First-principles data

We ran r2SCAN on HSE06 geometries on N on O's site next to Y on Hf's site in HfZrO4 (Pc) (polar orthorhombic phase, Hf and Zr in alternate (001) planes, charge +3, spin 1/2, on the O site with 2 Hf and 1 Zr at a mean 2.11 Å, about C1 symmetry) and found that its net spin on all the Hf atoms is 0.01 electrons, its net spin on all the N atoms is 0.52 electrons, its net spin on all the O atoms is 0.43 electrons, its net spin on all the Y atoms is 0.02 electrons and its net spin on all the Zr atoms is 0.02 electrons.